Pt4NiCu5, (100) film, about 13 Å thick (on the ordered crystal's own axes), with Ag for the outermost Cu by GGA-PBEsol => total magnetic moment per atom 0.13 μ_B/atom
CoNi2 (I41/amd), (001) surface, 15.5 Å film by BEEF-vdW => total magnetic moment per atom 1.04 μ_B/atom
MnAl (P4/mmm) by PBEsol+SOC => total magnetic moment per atom 1.13 μ_B/atom
(100) Co2Ge surface (Pnma), 9.9 Å film by HISS => total magnetic moment per atom 1.07 μ_B/atom
Ru5Co2 (R-3m), (11-20) surface, 4.0 Å film by r²SCAN => total magnetic moment per atom 0.65 μ_B/atom
FeCo2 (P-3m1), (11-20) surface, 7.9 Å film by GGA-PBEsol => total magnetic moment per atom 2.09 μ_B/atom
Ca2CuFeO3S, slab cut parallel to the (100) plane, about 8 Å thick by HSE12s => total magnetic moment per atom 0.62 μ_B/atom
(11-20) Co2AgAl4 surface (R-3m), 5.6 Å film by GGA-PBEsol => total magnetic moment per atom 0.25 μ_B/atom
CaIr2B2, slab cut parallel to the (010) plane, about 9 Å thick, with Gd for the outermost Ca by HSE => total magnetic moment per atom 0.71 μ_B/atom
Mg2NdSi2 (P4/mmm) by SOGGA => total magnetic moment per atom 0.68 μ_B/atom
(100) CaNi2O5 surface (Pmmn), 8.9 Å film by HSE => total magnetic moment per atom 0.25 μ_B/atom
CeNi2Ge2 (I4/mmm) by v2-sregTM => total magnetic moment per atom 0.11 μ_B/atom